compound  space group  system  method  density of states within about 0.4 eV of the Fermi level [states/eV per atom]
Sn3Ge2  Imma  -  DFT-LDA  0.103
marcasite-type nickel diselenide  Pnnm, orthorhombic  Pt substituting for Ni (Pt$_{Ni}$), 1 in 8  TM  0.665